According to hybrid DFT (HSE06), MgNiAu₂ (space group P4/mmm, No. 123) has a calculated band gap of 0.00 eV.
At the r²SCAN+U+rVV10 level, K₂CrCl₄ (space group I4/mmm, No. 139) shows a magnetisation of 0.25 T and a spin polarisation at Fermi level of 100 %.
At the DFT (r2SCAN) level, In₇Ga₄ (space group P6̄m2, No. 187) shows a states at the Fermi level per eV per atom of its element (In 5s) of 0.11, a states at the Fermi level per eV per atom of its element (In 5p) of 0.30, a states at the Fermi level per eV per atom of its element (Ga 4s) of 0.095 and a states at the Fermi level per eV per atom of its element (Ga 4p) of 0.27.
According to DFT (r2SCAN), Sr₂Pt₃CuAl₄ (space group P4̄m2, No. 115) has a field gradient Vzz (Sr) of 2.61 ×10²¹ V/m², a field gradient's asymmetry (Sr) of 0.33, a quadrupole coupling size (Sr) of 19.3 MHz, a highest NQR line (Sr) of 3.18 MHz, a field gradient Vzz (Cu) of 3.88 ×10²¹ V/m² and a field gradient's asymmetry (Cu) of 0.00.
At the DFT (r2SCAN) level, Y₄Pt₂Zn (space group R3̄m, No. 166) shows a field gradient Vzz (Zn) of 0.06 ×10²¹ V/m², a field gradient's asymmetry (Zn) of 0.00, a quadrupole coupling size (Zn) of 0.167 MHz and a highest NQR line (Zn) of 0.050 MHz.
At the DFT (r2SCAN) level, CaNiGa₄ (space group Cmcm, No. 63) shows an absorption of a small sphere in water (400 to 700 nm) of 14 μm²/μm³ and an absorption of a small sphere in water (700 to 1350 nm) of 3.7 μm²/μm³.
According to DFT (r2SCAN), LaPtO3 (space group P21/m) has a formation energy of -2.14 eV per atom.
At the hybrid DFT (HSE06) level, RhPt₆Cu (space group C2/m, No. 12) shows a calculated band gap of 0.00 eV.